DFT results

crystal, space group, case, functional, result
Hf4Fe4Cu2Rh2AlIn3, Fmm2, +1% biaxial strain in the (001) plane, HSE12s, density of states within about 0.4 eV of the Fermi energy 0.257 states/eV per atom; spin polarization near the Fermi level 10.47 %
Mo2C, Pbcn, +1.5% biaxial strain in the (100) plane, LAK, density of states within about 0.4 eV of the Fermi energy 0.528 states/eV per atom
Al4CoNb2, Cm, spins alternating (010) planes, r2SCAN+rVV10, density of states within about 0.4 eV of the Fermi energy 0.409 states/eV per atom; maximum local spin moment 1.412 Bohr magnetons
CuCo7Ta3Nb, P3m1, +1.5% shear strain between [1-100] and [0001], r²SCAN, density of states within about 0.4 eV of the Fermi energy 1.071 states/eV per atom; spin polarization near the Fermi level -1.58 %; maximum local spin moment 1.480 Bohr magnetons